In2BiSbS2 (Cm) was studied in vdW-DF3-opt1, where its volume equals 29 Å³ per atom. Within GGA-PBEsol, intermetallic Sc3Co6AlIn2 (C2/m, monoclinic) is found to have a lowest optical phonon at the zone centre (negative if imaginary) of 95.53 cm⁻¹. Within GGA-PBEsol, the radium lanthanum ruthenium oxide Ra2LaRuO6 (Fm-3m, cubic) (remark: not the ground state) is found to have a volume of 16 Å³ per atom. Within AM05, the zirconium rhodium phosphide Zr2RhP (Amm2, orthorhombic) is found to have a formation energy of -1.1 eV per atom. CrHfWN3 (P3m1) was studied in GGA-PBEsol, where its calculated band gap equals 0.0 eV. intermetallic NiAl3 (Pmmm, orthorhombic) was studied in SCAN, where its density of states within about 0.2 eV of the Fermi level equals 0.366 states/eV per atom. Within RPA@r2SCAN, Sc2AsTe (R-3m) is found to have a formation energy of -1.4 eV per atom. NaAgPo (P4/nmm, tetragonal) was studied in r²SCAN, where its lowest optical phonon at the zone centre (negative if imaginary) equals 10.15 cm⁻¹.